Simulation summary

According to DFT-LDA, FeTa4S8 [F-43m] has a density of states within about 0.4 eV of the Fermi energy of 0.642 states/eV per atom, a degree of spin polarisation around EF of -53.43 % and a maximum site-projected spin moment of 2.997 μB.
At the GGA-PBE level, VHfN2 [Pmmm] ((001) in-plane biaxial strain of -2.25%, no out-of-plane cell relaxation) shows a density of states within about 0.4 eV of the Fermi energy of 0.368 states/eV per atom, a maximum site-projected spin moment of 1.641 μB and a mean biaxial stress (tension positive) of -16.49 GPa.